Crystal & Space group & Case & Method & Remark & Result \\
\hline
LiBiO₃ (lithium bismuthate) & R-3c & (11-20) slab, 5.5 Å thick film & LDA & - & conduction band minimum below the vacuum level 6.9 eV \\
Mg6SbAs3 & Cm & - & PBE & - & average distance from Sb to its 7 nearest neighbors 2.921 Å; average distance from As to its 7 nearest neighbors 2.815 Å \\
ordered Sn₀.₈Ge₀.₂S₀.₆Te₀.₄ & R3m & - & HSE06 & doubtful: the step to a band edge, which was taken from another method's bands, may not hold here & calculated band-gap energy 0.0 eV \\
GaAl₂In₃P₂As₄ & C2 & - & MACE-MPA-0 (machine-learned potential) & - & polycrystalline longitudinal sound velocity 4.795 km/s; transverse acoustic velocity vT in polycrystalline form 2.505 km/s; elastic Debye temperature θD 283.7 K \\